Calculated properties

| crystal | symmetry | case | method | remark | result |
|---|---|---|---|---|---|
| SiO2 (amorphous, OH surface density 4.1/nm²) | - | etch step (*O)SiF3 + HCl(g) + NH3(g) → *OH + NH3(g) + SiClF3(g) (HCl breaking the last Si-O back bond, with NH3 as the proton's relay; once the site has reacted with 2 HF), reaction site: Si, initial bonds to F: 1.56, 1.57 and 1.57 Å, to O: 1.60 Å, bond broken: 1.60 Å, cell area: 1.45 nm² | r²SCAN+rVV10 | one patch of a glass that a learned potential made; one site of one small amorphous model; the saddle covers only a later part of the step; the surface is metastable, as it has a lower form; charges from the smooth valence density | Bader charge of the reacting Si atom at the transition state 3.21 e; Bader charge of the reacting O atom at the transition state -1.50 e; Bader charge of the reacting Cl atom at the transition state -0.75 e; Bader charge of the reacting N atom at the transition state -1.28 e |
| tetragonal (P42/nmc) HfO2 with Er on 6.25% of the cation sites and compensating vacancies on 1.56% of the O sites | - | clamped to the polar phase's (111) plane at +2% biaxial strain, in its own lowest orientation, one quasi-random Hf30Er2O63 cell | r2SCAN meta-GGA | not checked against measurements; the tetragonal cell is distorted, and is tetragonal only on average | mean optical permittivity 4.62 |
| amorphous In-Ga-Zn oxide (In:Ga:Zn = 2:3:1) | - | In atom (neighbours O at 2.10, 2.11, 2.14, 2.16, 2.31 and 2.37 Å; nearest metal In at 2.99 Å; 4.02 Å from the defect) at an O vacancy holding one H (charge 0; as H on metal; the missing O was bonded to 2 In, 1 Ga and 1 Zn; nearest metals In at 1.9 Å, In at 2.0 Å, In at 2.6 Å, In at 2.8 Å and Ga at 3.4 Å) | HSE06 on r²SCAN geometries | a learned potential made the glass; this form is never the stable one in HSE06 | net s spin on the atom (in its PAW sphere) 0.003 electrons; net p spin on the atom (in its PAW sphere) 0.000 electrons; net d spin on the atom (in its PAW sphere) 0.000 electrons |
| the reaction cyclo[CH2CH2CH2CHCHCH]* → chd* + H* on Ru/Si-terminated CsCl-type RuSi(110) | - | chd: 1,3-cyclohexadiene | rev-vdW-DF2 | not checked against measurements | reaction energy (each species adsorbed separately) -0.03 eV |
| clean W(110) | - | reaction Hf(NMe2)4 → C8H23HfN4* + H* (by C-H scission; Hf(NMe2)4 = tetrakis(dimethylamido)hafnium) at a full inhibitor layer of iodoethane (bound by EtI → C2H4* + I* + ½ H2; 2.7 per nm²), less one molecule per cell,, slab cell with a surface area of 1.48 nm² | rev-vdW-DF2//r²SCAN+rVV10 | not checked against measurements; the inhibitors move aside, over an unknown barrier; the reference layer relaxed to a lower form | transition-state energy (relative to the separated reactants) 0.01 eV; activation barrier (from the adsorbed state) 0.86 eV; shift of the transition-state energy by the inhibitor (inhibited less uninhibited surface, each at its best site) 3.05 eV; reaction energy (from the separated reactants to the adsorbed products) -1.37 eV |
| clean Au(111) | - | ordered monolayer of the thiol C7H8S (R-SH → RS* + ½ H2, R = benzyl), grafting density 3.43 molecules/nm², 1 per simulation cell | r²SCAN+rVV10 on rev-vdW-DF2 geometries | not checked against measurements; without the metal adatoms that real thiolates bind; without the herringbone reconstruction | reaction energy per molecule (from the uncoated surface and the gas, negative if favourable) -1.06 eV |
| fluorinated wurtzite ZnO (10-10) surface with an F coverage of 11.9 nm⁻² | - | ligand transfer F* + BBr3 → Br* + BFBr2, which hands Br to a top Zn atom (originally bonded to 4 F and 1 O), A = 1.34 nm² per surface cell | r²SCAN+rVV10 | the surface is metastable, as it has a lower form | length of the new Br-Zn bond in the product 2.42 Å |
| interstitial hydrogen just below the silicon-terminated (112) surface of tetragonal WSi2 | - | most favorable subsurface site in the top 2.15 Å for the most weakly adsorbed atom at a coverage of 9.7 H atoms per nm² (8 per supercell), the rest left on the surface | rev-vdW-DF2 | - | largest displacement of a host atom (in the cell, from all its H atoms together) 0.54 Å; strain energy of the host lattice (in the cell, from all its H atoms together) 0.77 eV |
| cubic IrAl | Pm-3m | shear displacement by [001] across the (110) plane, normal strain of +3% across the plane (positive = tensile), σ⊥ held at the resulting value and its work included | LDA on r²SCAN geometries | not checked against measurements | unstable stacking fault energy (relaxed only along the normal) 1199 mJ/m² |
| neutral As atom interacting with a neutral Se atom in vacuum | - | most stable electronic state found | scalar-relativistic r²SCAN | - | highest occupied orbital energy (0.25 Å apart) -2.72 eV; highest occupied orbital energy (0.3 Å apart) -2.21 eV; highest occupied orbital energy (0.35 Å apart) -3.11 eV; highest occupied orbital energy (0.4 Å apart) -5.70 eV; highest occupied orbital energy (0.45 Å apart) -3.67 eV; highest occupied orbital energy (0.5 Å apart) -2.74 eV |
| t-HfO2 (001) slab in vacuum (P42/nmc, 4 cation layers) | - | Miller indices refer to a 3.6 × 3.6 × 5.2 Å cell, 2 O per 25 Å² cell on each surface replaced by 2 F each | r²SCAN+rVV10 | not checked against measurements; the film left that phase as it relaxed, and what it became depends on the search | excess stress per face along the cell's 5.04 Å edge (positive if tensile) -1.40 N/m; excess stress per face perpendicular to the cell's 5.04 Å edge (positive if tensile) 1.81 N/m; magnitude of the shear excess stress per face along the cell's 5.04 Å edge 0.02 N/m |
| one cobalt atom on an unsupported, defect-free monolayer of 1H-WSe2 | - | adsorption site, 81-atom periodic sheet | HSE06+rVV10 on r²SCAN+rVV10 geometries | - | highest filled level relative to the vacuum (on the atom's side) -4.51 eV; lowest empty level relative to the vacuum (on the atom's side) -3.38 eV |
| GeF2(OH)(g) dissociating to GeF2(g) and OH(g) | - | - | ωB97M-V//ωB97X-D3(BJ) | not checked against measurements | bond dissociation energy at 0 K 1.83 eV |
| fcc Rh(111) / 4 atomic planes of fcc Al(111) / fcc Rh(111) junction | - | aligned leads, parallel close-packed directions, layers given bottom to top and strained no more than 3.2% | r2SCAN meta-GGA | an idealized interface | interlayer spacing (between the Al and the upper Rh) 1.96 Å; shortest Al-Rh distance (between the Al and the upper Rh) 2.51 Å |
| Si(OH)3-OB(OH)2 + H3O⁺ acid hydrolysis reaction in water (Si-O cleavage, borosilicate glass cluster model) | - | 3 additional explicit H₂O, etchant at 1 mol L⁻¹, associative reaction path | ωB97M-V/C-PCM//B3LYP-D4 | this method missed its lab check; probably too high, as the hydronium must stay beside the bond | Gibbs energy barrier at 25 °C (largest rise from the reactants or any minimum reached first) 83.2 kJ/mol; log10 of the Eyring rate per bond in s⁻¹ (25 °C, 1 mol/L of etchant) -1.8 |
| dissociative electron attachment to gas-phase IF7 yielding IF6⁻ + F | - | - | r²SCAN-D4//ωB97X-D3(BJ) | not checked against measurements | thermochemical threshold energy at 0 K -3.55 eV |
| neutral H atom interacting with a neutral Os atom in vacuum | - | most stable electronic state found | scalar-relativistic r²SCAN | - | highest occupied orbital energy (0.7 Å apart) -5.55 eV; highest occupied orbital energy (0.8 Å apart) -4.39 eV; highest occupied orbital energy (0.9 Å apart) -4.36 eV; highest occupied orbital energy (1 Å apart) -4.34 eV; highest occupied orbital energy (1.1 Å apart) -4.32 eV; highest occupied orbital energy (1.2 Å apart) -4.96 eV |
| layered hexagonal (held flat) ZnO with Ca on 8.33% of the cation sites | - | stress-free, one quasi-random Zn44Ca4O48 cell | r2SCAN meta-GGA | not checked against measurements | lattice constant a 3.460 Å; lattice constant c 4.502 Å |
| O interstitial defect in a low-density amorphous InGaZnO4 network (4.75 g cm⁻³) | - | at a site where it rests at charge 0 as a peroxide ion, with O bonded to Ga at 1.90 Å, In at 2.28 Å, and O bonded to Zn at 2.15 Å, In at 2.25 Å, In at 2.26 Å | r2SCAN meta-GGA | a learned potential made the glass; not checked against measurements, and a related check on crystals missed; a single hole may be bound too weakly; one site in one model; includes a lasting rearrangement of the glass | effective correlation energy U -0.33 eV |
| amorphous 3:1:2 indium-gallium-zinc oxide | - | O atom (neighbours Zn at 1.94 Å (which has 5 O), In at 2.12 Å (5 O), In at 2.31 Å (6 O), In at 2.33 Å (6 O)), non-defective cell, melt-quench realization 1, spectrum broadened by 1 eV, photon energies calibrated using the experimental ZnO peak | r²SCAN with a full core hole | such values missed their lab check; a learned potential made the glass | onset of the O K-edge absorption (where the cross-section reaches 0.25 Mb) 531.75 eV; centroid of the O K-edge absorption (over 528 to 548 eV) 538.24 eV; peak energy of the O K-edge absorption (1st of 2 peaks) 533.3 eV; peak energy of the O K-edge absorption (2nd of 2 peaks) 536.4 eV |
| initially bare Ge(100), with buckled dimers (p(2×2)), after adsorbing 4.7 F per nm² | - | removal of one surface atom as GeF(g), 1.28 nm² cell | HSE06//r²SCAN+rVV10 | not checked against measurements; an upper bound | removal energy (at the easiest site found, with any ligands taken from the surface) 4.27 eV |
| gaseous PF2Cl | - | name: chlorodifluorophosphine | binary-encounter-Bethe (BEB) theory on Hartree-Fock orbitals with an ωB97M-V threshold | not checked against measurements | total electron-impact ionization cross section at 12 eV 0.0638 Å²; total electron-impact ionization cross section at 15 eV 0.560 Å²; total electron-impact ionization cross section at 20 eV 1.76 Å²; total electron-impact ionization cross section at 30 eV 4.07 Å²; total electron-impact ionization cross section at 50 eV 6.34 Å²; total electron-impact ionization cross section at 70 eV 7.08 Å² |
| wurtzite GaN | P63mc | W on Ga's site, net spin 1 μB at charge +2 and 2 μB at charge +1 | HISS + one-dimensional multiphonon theory with HSE06 coupling | other routes probably dominate; such values missed their lab check badly, and real capture can be far faster | direct multiphonon capture cross-section at 300 K (electron capture at charge +2) 4.5e-19 cm² |
| Li adatom on a free-standing 1H-MoS2 monolayer containing a single top-layer S vacancy | - | - | rev-vdW-DF2 on r²SCAN+rVV10 geometries | the same calculation in r2SCAN+rVV10 missed its lab check | binding energy (at its deepest site, against the free atom, positive if bound) 2.54 eV; energy relative to the free atom (at the transition state for passing through) 2.51 eV; energy relative to an adatom on the pristine sheet (at its deepest site) -0.81 eV; energy relative to an adatom on the pristine sheet (at the transition state for passing through) 4.24 eV |
| the gas-phase ion-pair formation e⁻ + CoOCl → CoCl⁺ + O⁻ + e⁻ | - | - | PBE0-D3(BJ)//ωB97X-D3(BJ) | not checked against measurements | thermochemical threshold energy at 0 K 11.37 eV |
| otherwise Br-saturated Si(001)(2×1) | - | reaction SiH2Cl2(g) → SiH2Cl* + Cl* (dissociative adsorption) at the two atoms of one dimer (bare Si and bare Si), lateral cell area of 2.36 nm² | HSE06-D3(BJ)//r²SCAN+rVV10 with a ωB97M-V cluster correction | r2SCAN+rVV10 missed its lab check on barriers | activation barrier (from the adsorbed state) 0.28 eV; transition-state energy (relative to the separated reactants) -0.55 eV; reverse barrier 1.73 eV; overall barrier (largest rise from any state to a later one) 0.28 eV |
| Ge–Si bond oxidation by H2O2 in aqueous solution for the Ge(OSiH3)(SiH3)2-SiH3 cluster model of SiGe beneath its native oxide | - | 3 additional explicit waters, etchant concentration 1 mol L⁻¹, via a stepwise oxidation mechanism, not the lowest route located | PBE0-D3(BJ)/SMD//B3LYP-D4 | this method missed its lab check; ωB97M-V's barriers for Ge and SiGe are far above those from measured etch rates | Gibbs energy barrier at 25 °C (largest rise from the reactants or any minimum reached first) 95.2 kJ/mol |
| reaction TiCl4* + H* → TiCl3* + HCl* on Al-terminated Al3Ti(110) | - | - | r²SCAN+rVV10//rev-vdW-DF2 | the same calculation in rev-vdW-DF2 missed its lab check; may include the slab's own magnetism | activation barrier from the separately adsorbed reactants 1.83 eV |
| the reaction AlH2Cl* → AlHCl* + H* on Ru(0001) | - | - | rev-vdW-DF2 | - | Al-H distance in the transition state (breaking bond) 2.47 Å; magnitude of the transition state's imaginary frequency (rigid slab) 415 cm-1; net Bader charge on the adsorbate in the transition state 0.58 e |
| equilibrium in water between reactants [VOF2(H2O)3]⁺ + HF and products [VOF2(HF)(H2O)2]⁺ + H2O | - | - | ωB97M-V/C-PCM//B3LYP-D4 with no outer waters | not checked against measurements, and ωB97M-V/SMD's mean absolute error on binding constants is 8.1 log units | log10 of the equilibrium constant at 25 °C -4.4 |
| rock-salt MgO with 1 Be for Mg in 16 formula units | - | (111) film at -2% biaxial strain, space group Cm, pseudocubic axes a ≤ b ≤ c | PBEsol on r²SCAN+rVV10 geometries | not checked against measurements | mean Born effective charge of O along a -1.96 e; mean Born effective charge of O along b -1.96 e; mean Born effective charge of O along c -1.96 e |
| the gas-phase reaction GeH3(NH2) → GeH2(NH2) + H | - | - | r²SCAN-D4//PBE0-D3(BJ) | - | bond dissociation enthalpy at 298 K 323.6 kJ/mol |